Simulation summary

Task: estimate the optB88-vdW//rev-vdW-DF2 result for the reaction MoO2I2(g) + 2 SiH4(g) → Mo(s) + 2 SiO(g) + 4 H2(g) + 2 I(g) (remark: this method missed its lab check, putting depositions too far uphill).
Answer: E_elec(products) − E_elec(reactants) 5.52 eV, reaction free energy at 200 °C with each gas at 1 bar 2.57 eV, reaction free energy at 300 °C with each gas at 1 bar 1.99 eV and reaction free energy at 400 °C with each gas at 1 bar 1.40 eV